DFT results

crystal	symmetry	theory	result
SnPbGeSiO8	P2, #3	SevenNet-l3i5 (machine-learned potential)	G_Hill 73.92 GPa; E_VRH 194.8 GPa; highest zone-center phonon frequency of the computed cell 700.6 cm^-1; SnGe2SiO8–SnPb2SiO8 mixing energy (P2 endmembers as reference) 58.17 meV/atom; Poisson's ratio νH in the Hill approximation 0.318; isotropic aggregate VP 6.278 km s⁻¹
SnSi3Ge4	Amm2	DFT (PBE)	volume 23.8 Å³/atom